Calculated properties

## trigonal LiSc₃Ru₂ (P3̄m1)
r2SCAN meta-GGA results
bulk modulus: 105 GPa

## orthorhombic MgAlSi (Pnma)
r2SCAN meta-GGA results
bulk modulus: 74 GPa

## tetragonal Co₅Ni₄ (I4/mmm)
r2SCAN meta-GGA results
bulk modulus: 224 GPa

## orthorhombic LiNi₂F₅ (Cmcm)
r2SCAN meta-GGA results
bulk modulus: 74 GPa

## ScMo2Al4 (I4/mmm)
r2SCAN meta-GGA results
bulk modulus: 146 GPa

## NbMnGe (P-62m)
r2SCAN meta-GGA results
bulk modulus: 153 GPa

## rhombohedral Li₃NdSe₃ (R3̄)
r2SCAN meta-GGA results
bulk modulus: 39 GPa

## tetragonal Sc₂O (I4₁/amd)
r2SCAN meta-GGA results
bulk modulus: 121 GPa

## orthorhombic Th₃Tl₅ (Cmcm)
r2SCAN meta-GGA results
bulk modulus: 76 GPa

## orthorhombic Y₄Mo₄O₁₁ (Pbam)
r2SCAN meta-GGA results
bulk modulus: 183 GPa

## orthorhombic GdRu₂B₂ (Fddd)
r2SCAN meta-GGA results
bulk modulus: 189 GPa

## monoclinic FeSi₃ (P2₁/m)
r2SCAN meta-GGA results
bulk modulus: 155 GPa

## Ba4BiS2 (Cmcm)
r²SCAN+rVV10 results
bulk modulus: 33 GPa

## monoclinic CaCdGa (C2/m)
r²SCAN+rVV10 results
bulk modulus: 53 GPa

## BaPr2CuO5 (P4/mbm)
r²SCAN+rVV10 results
bulk modulus: 135 GPa

## LaPdP (P63/mmc)
r2SCAN meta-GGA results
bulk modulus: 109 GPa